Calculated properties

* orthorhombic NpSr2KO5 in Immm: r²SCAN net magnetization 0.00 μ_B/atom
* orthorhombic InAg5Eu in Pnma: r²SCAN net magnetization 0.00 μ_B/atom
* tetragonal Mg2YBa in P4/mmm: r²SCAN net magnetization 0.07 μ_B/atom
* trigonal RhMnCs2H6 in P-3m1: r²SCAN net magnetization 0.10 μ_B/atom